Q: What does r²SCAN give for a dangling bond on an N atom bonded to three Ga, near the Al$_2$O$_3$–GaN(0001) interface (1.1 Å into the GaN from interface 2, the N face, (000-1), of GaN against Al2O3, total charge 0, reaction: N• + H2 → N-H + H) (remark: one path at one site in one model; not checked against measurements)?
A: The reaction energy for infinitely separated reactants and products is -0.12 eV.

Task: estimate the HISS result for a Zn–S defect pair (Zn$_{Si}$–S$_{Si}$) in silicon-I (μ$_{tot}$(q = +1) = 1 μB, μ$_{tot}$(q = 0) = 0 μB) (remark: from an extrapolated curve; such barriers missed their lab check, and real ones can be far lower).
Answer: classical barrier to electron trapping by the defect in charge state +1, from configuration-coordinate curves 1.31 eV

Task: estimate the LAK on r²SCAN geometries result for an O atom (bonded to 3 In and 1 Zn; 3.77 Å from the defect) at an O vacancy with two H 4.1 and 4.2 Å away (charge 0; as two H on metals; the missing O was bonded to 4 In; the metals nearest to the vacant site are In at 2.3 Å, In at 2.6 Å, In at 2.6 Å, In at 2.8 Å and Zn at 3.0 Å) in a-In-Zn-O (cation ratio In:Zn = 1:2) (remark: such values missed their lab check; a learned potential made the glass).
Answer: ¹⁷O C_Q 2.25 MHz

Task: estimate the HSE result for W on Hf's site near the interface of monoclinic HfO2(001) on amorphous SiO2 (1.1 Å into the monoclinic HfO2 from interface 2, at a site bonded to 7 O) (remark: one site in one model; this method missed its lab check).
Answer: isotropic 183W hyperfine splitting constant of the atom bearing the most spin density, in the -3 charge state 34.4 MHz